DFT results

MoIn2Ra3O9 (P-3m1); r2SCAN meta-GGA; average volume of radium atoms by Bader partitioning: 24.7 Å^3; average volume of indium atoms by Bader partitioning: 11.4 Å^3; average volume of molybdenum atoms by Bader partitioning: 8.5 Å^3; average volume of oxygen atoms by Bader partitioning: 13.2 Å^3
PaFrB2O6 (Pmn21); r2SCAN meta-GGA; average volume of francium atoms by Bader partitioning: 42.7 Å^3; average volume of protactinium atoms by Bader partitioning: 16.0 Å^3; average volume of boron atoms by Bader partitioning: 1.8 Å^3; average volume of oxygen atoms by Bader partitioning: 18.6 Å^3
Y6AsP2Se3 (C2/m); r2SCAN meta-GGA; average volume of yttrium atoms by Bader partitioning: 15.6 Å^3; average volume of arsenic atoms by Bader partitioning: 32.5 Å^3; average volume of phosphorus atoms by Bader partitioning: 30.9 Å^3; average volume of selenium atoms by Bader partitioning: 32.4 Å^3
TaN (P-62m); r2SCAN meta-GGA; average volume of tantalum atoms by Bader partitioning: 12.6 Å^3; average volume of nitrogen atoms by Bader partitioning: 10.1 Å^3